Computed values

a free-standing (101) film of 6 cation layers cut from anatase (I41/amd) TiO2, 2×1 cell, bare, doped with 1 Ca for Ti and 1 O vacancy per 39 Å² cell, dopants in the middle layers / r2SCAN+rVV10 (remark: not checked against measurements; the k-mesh can miss a band edge) / ionisation energy on the higher-vacuum-level side: 7.72 eV / ionization energy (IE) on the side with the lower vacuum energy: 7.64 eV / electron affinity of the surface with the higher vacuum level: 4.96 eV / electron affinity (E_vac − EC), lower-E_vac surface: 4.89 eV / calculated bandgap energy (counting any surface states): 2.76 eV